First-principles data

According to HSE06 hybrid DFT, Pd substituting for Ni (11-fold site) in Ni2Sn (P63/mmc) (1 in 24) has a density of states within about 0.4 eV of the Fermi level of 0.397 states/eV per atom.
According to r2SCAN meta-GGA, rhombohedral NiAg6F8 (R-3, #148) has a density of states within about 0.4 eV of the Fermi level of 0.186 states/eV per atom, a spin polarisation near the Fermi level of -62.38 % and a largest spin moment on one atom of 1.723 μB.
At the HSE06 hybrid DFT level, tetragonal Ru2CaP2 (I4/mmm, #139) shows a density of states within about 0.4 eV of the Fermi level of 0.218 states/eV per atom.
At the DFT (PBEsol) level, a neutral Ru vacancy in tetragonal GaRu (P4/mmm, #123) (-1.5% biaxial strain in the (001) plane, 32-atom supercell) shows a density of states within about 0.4 eV of the Fermi level of 0.795 states/eV per atom.
According to r2SCAN+SOC, Ba3Cu6SiGe2 (C2/m) has a density of states within about 0.4 eV of the Fermi level of 0.388 states/eV per atom.
At the DFT (PBEsol) level, a neutral Si vacancy (next to 1 Hf, 4 Mo and 5 Si) in HfWMo2Si8 (Cmmm) (24-atom cell) shows a density of states within about 0.4 eV of the Fermi level of 0.410 states/eV per atom.
At the HSE06 hybrid DFT level, Hf2TaPt9 (P4/mmm) shows a density of states within about 0.4 eV of the Fermi level of 0.445 states/eV per atom.
At the HSE06 hybrid DFT level, hexagonal CuAuY2Si2 (P-6m2, #187) shows a density of states within about 0.4 eV of the Fermi level of 0.348 states/eV per atom.
At the BEEF-vdW level, rhombohedral Al2CuNi2 (R3m, #160) shows a density of states within about 0.4 eV of the Fermi level of 0.543 states/eV per atom.
According to HSE06 hybrid DFT, Ni at the Al position (5-fold site) in monoclinic Al3Ag2La2 (C2/m, #12) (substituted fraction x = 1/12) has a density of states within about 0.4 eV of the Fermi level of 0.509 states/eV per atom.
At the GFN1-xTB (tight binding) level, Au at the Nb position in 1T-NbS2 (substituted fraction x = 1/9) (remark: doubtful: it relaxed to a cell whose proportions differ from the given one's by over 8%) shows a density of states within about 0.4 eV of the Fermi level of 0.900 states/eV per atom.
At the vdW-DF2 level, triclinic La6As2SbBi3 (P-1, #2) shows a density of states within about 0.4 eV of the Fermi level of 0.189 states/eV per atom.
At the DFT (PBEsol) level, ScGe2 (C2/c) shows a density of states within about 0.4 eV of the Fermi level of 0.399 states/eV per atom.
At the DFT-LDA level, Ca2NiAuN (P4/mmm) shows a density of states within about 0.4 eV of the Fermi level of 0.494 states/eV per atom.
According to TASK, a neutral Ta vacancy (next to 12 Fe, 1 Ga and 3 Nb) in trigonal GaFe8NbTa2 (P3m1, #156) (simulation box of 36 atoms) (remark: doubtful) has a density of states within about 0.4 eV of the Fermi level of 0.915 states/eV per atom, a spin polarisation near the Fermi level of 2.51 % and a largest spin moment on one atom of 2.620 μB.
At the DFT (PBEsol) level, a neutral Zr vacancy in monoclinic NiTi2ZrSi4 (Pm, #6) (simulation box of 32 atoms) shows a density of states within about 0.4 eV of the Fermi level of 0.571 states/eV per atom.
At the HSE06 hybrid DFT level, orthorhombic Sc4Se3S (Cmmm, #65) shows a density of states within about 0.4 eV of the Fermi level of 0.400 states/eV per atom.
According to DFT (PBEsol), Ta at the Ti position in monoclinic TiSi2 (C2/c, #15) (substituted fraction x = 1/10) has a density of states within about 0.4 eV of the Fermi level of 0.306 states/eV per atom.
According to MS0, tetragonal RuTi2B2 (P4/mbm, #127) has a density of states within about 0.4 eV of the Fermi level of 0.217 states/eV per atom.
At the r2SCAN+SOC level, Zn substituting for As in Cu3AsS4 (P-43m) (1 in 8) shows a density of states within about 0.4 eV of the Fermi level of 0.410 states/eV per atom.
According to optPBE-vdW, tetragonal Pd9Hf2La (P4/mmm, #123) has a density of states within about 0.4 eV of the Fermi level of 0.128 states/eV per atom.
According to BLYP, a neutral Ag vacancy in AgCu2 (I4/mmm) (27-atom cell) has a density of states within about 0.4 eV of the Fermi level of 0.264 states/eV per atom.
At the HSE06 hybrid DFT level, monoclinic Sn3Si8C3 (Cm, #8) shows a density of states within about 0.4 eV of the Fermi level of 0.137 states/eV per atom.
At the DFT (PBEsol) level, orthorhombic AlNi2Pt3 (Cmmm, #65) shows a density of states within about 0.4 eV of the Fermi level of 1.136 states/eV per atom, a spin polarisation near the Fermi level of -28.81 %, a shear modulus (Hill average) of 89.90 GPa, a Young's modulus (Hill average) of 239.3 GPa, a largest spin moment on one atom of 0.555 μB and a Poisson's ratio (Hill average) of 0.331.